DFT results

Task: estimate the DFT (r2SCAN) result for B on C's site next to O on C's site in 4H-SiC (P63mc) (in its lowest form at each charge) (remark: not checked against measurements).
Answer: lowest principal value of the elastic dipole (positive if it expands the crystal) (charge 0) 2.5 eV, middle principal value of the elastic dipole (positive if it expands the crystal) (charge 0) 5.0 eV and highest principal value of the elastic dipole (positive if it expands the crystal) (charge 0) 19.9 eV

Task: estimate the hybrid DFT (HSE06) result for Ir_{Si} in diamond cubic Si (Fd-3m, #227) (most stable geometry for each charge state) (remark: the spin is unsure).
Answer: lowest principal value of the elastic dipole (positive if it expands the crystal) (charge -1, Fermi level at the valence band top) -8.3 eV, middle principal value of the elastic dipole (positive if it expands the crystal) (charge -1, Fermi level at the valence band top) -7.2 eV and highest principal value of the elastic dipole (positive if it expands the crystal) (charge -1, Fermi level at the valence band top) 7.7 eV

Q: What does hybrid DFT (HSE06) give for the P_{Si}-H_{i} complex in beta-Si3N4 (P6_3/m, #176) (most stable geometry for each charge state) (remark: not checked against measurements)?
A: The lowest principal value of the elastic dipole (positive if it expands the crystal) (charge 0) is -6.1 eV, the middle principal value of the elastic dipole (positive if it expands the crystal) (charge 0) is 6.4 eV and the highest principal value of the elastic dipole (positive if it expands the crystal) (charge 0) is 10.1 eV.

Q: What does hybrid DFT (HSE06) give for N_{O} in ferroelectric orthorhombic HfO2 (most stable geometry for each charge state) (remark: the supercell may bias an open shell's anisotropy; not checked against measurements)?
A: The lowest principal value of the elastic dipole (positive if it expands the crystal) (charge 0) is -0.4 eV, the middle principal value of the elastic dipole (positive if it expands the crystal) (charge 0) is 3.7 eV and the highest principal value of the elastic dipole (positive if it expands the crystal) (charge 0) is 4.5 eV.

Task: estimate the DD-r2SCAN result for Al_{N} in wurtzite AlN (most stable geometry for each charge state) (remark: not checked against measurements).
Answer: lowest principal value of the elastic dipole (positive if it expands the crystal) (charge -1, Fermi level at the valence band top) 25.3 eV, middle principal value of the elastic dipole (positive if it expands the crystal) (charge -1, Fermi level at the valence band top) 29.3 eV and highest principal value of the elastic dipole (positive if it expands the crystal) (charge -1, Fermi level at the valence band top) 37.2 eV

Q: What does DD-r2SCAN give for Cl on O's site next to interstitial H in monoclinic ZrO2 (P21/c) (in its lowest form at each charge) (remark: not checked against measurements)?
A: The lowest principal value of the elastic dipole (positive if it expands the crystal) (charge 0) is 3.0 eV, the middle principal value of the elastic dipole (positive if it expands the crystal) (charge 0) is 6.9 eV and the highest principal value of the elastic dipole (positive if it expands the crystal) (charge 0) is 18.3 eV.

Q: What does DFT (r2SCAN) give for Ge_{Hf} in HfSiO4 (I4_1/amd, #141) (most stable geometry for each charge state) (remark: not checked against measurements)?
A: The lowest principal value of the elastic dipole (positive if it expands the crystal) (charge -2, Fermi level at the valence band top) is 15.9 eV, the middle principal value of the elastic dipole (positive if it expands the crystal) (charge -2, Fermi level at the valence band top) is 15.9 eV and the highest principal value of the elastic dipole (positive if it expands the crystal) (charge -2, Fermi level at the valence band top) is 19.3 eV.

Q: What does hybrid DFT (HSE06) give for Co_{Al} in corundum (Al2O3) (most stable geometry for each charge state) (remark: the supercell may bias an open shell's anisotropy; not checked against measurements)?
A: The lowest principal value of the elastic dipole (positive if it expands the crystal) (charge +1, Fermi level at the valence band top) is -2.7 eV, the middle principal value of the elastic dipole (positive if it expands the crystal) (charge +1, Fermi level at the valence band top) is -2.7 eV and the highest principal value of the elastic dipole (positive if it expands the crystal) (charge +1, Fermi level at the valence band top) is 4.7 eV.